DFT results

Q: What does HSE06@PBE give for BaSrHfZrO6 (space group R-3m) (+2% uniaxial strain along [1-100])?
A: The calculated lowest direct bandgap is 5.160 eV.

Q: What does LDA give for YCo₂Ge₂ (space group #139)?
A: The density of states within about 0.2 eV of the Fermi energy is 0.669 states/eV per atom.

Q: What does PBEsol give for RuPtS4 (space group Cmmm) (at 9 GPa)?
A: The unit cell dimension a is 7.338 Å, the lattice parameter b is 7.372 Å, the c is 3.672 Å, the mass density is 7.095 g/cm3, the mean nearest-neighbour distance is 2.269 Å and the minimum distance from Ru to its nearest neighbors is 2.249 Å.

Task: estimate the optB86b-vdW result for a 2D sheet of BiSbSe₂Te (+2% equibiaxial in-plane strain).
Answer: valence band maximum below the vacuum level 5.9 eV

Task: estimate the rev-vdW-DF2 result for Mo₄S₅SeTe₂ (space group #156) (under biaxial strain of -3% in the (0001) plane).
Answer: calculated bandgap energy 0.0 eV

Task: estimate the MACE-MPA-0 (machine-learned potential) result for Co₅Pd (space group #164).
Answer: formation energy per atom 0.1 eV per atom

Q: What does r2SCAN give for GeHfO₄ (space group #149)?
A: The formation energy per atom is -2.6 eV per atom.

Q: What does SevenNet-0+D3(BJ) (machine-learned potential) give for KNa₄AgSb₂ (space group #166)?
A: The polycrystalline shear modulus in the Voigt-Reuss-Hill approximation is 5.25 GPa, the VRH Young's modulus is 14.60 GPa, the elastic constant C11 is 42.89 GPa, the elastic constant C12 is 21.13 GPa, the elastic constant C13 is 13.38 GPa and the elastic constant C33 is 27.60 GPa.